Simulation summary

the NH3 adsorbate on Mo(111) was studied in detailed balance with unit sticking on RPBE//rev-vdW-DF2 (remark: the same calculation in rev-vdW-DF2 missed its lab check on binding energies), where its log10 k_des (s⁻¹) at 200 °C equals 8.7, its log10 k_des (s⁻¹) at 300 °C equals 9.7 and its log10 k_des (s⁻¹) at 400 °C equals 10.4.